Simulation summary

| formula | symmetry | system | method | remark | result |
|---|---|---|---|---|---|
| tetragonal perovskite BaO3Ti | - | W interstitial defect (W_i) | HSE06 hybrid DFT | the perfect host is probably unstable at 0 K; the guest may have taken a host atom's site; this charge state isn't settled | nearest-neighbour distance dNN of W (neighbour: O), charge 0 2.05 Å |
| cubic La2O3 | Ia-3, no. 206 | W interstitial defect (W_i) | r2SCAN meta-GGA | - | nearest-neighbour distance dNN of W (neighbour: O), charge +6 1.94 Å; nearest-neighbour distance dNN of W (neighbour: O), charge +5 1.92 Å; nearest-neighbour distance dNN of W (neighbour: O), charge +4 2.05 Å; nearest-neighbour distance dNN of W (neighbour: O), charge +3 2.14 Å; nearest-neighbour distance dNN of W (neighbour: O), charge +2 2.16 Å; nearest-neighbour distance dNN of W (neighbour: O), charge +1 2.27 Å |
| orthorhombic O3PbZr | - | W substituting for Pb (W_Pb), 4h site, CN = 8 (O), d_avg = 2.73 Å | HSE06 hybrid DFT | this charge state isn't settled | nearest-neighbour distance dNN of W (neighbour: O), charge -2 2.11 Å; displacement of W from the lattice site in charge state -2 1.39 Å; nearest-neighbour distance dNN of W (neighbour: O), charge -4 2.13 Å; displacement of W from the lattice site in charge state -4 1.49 Å |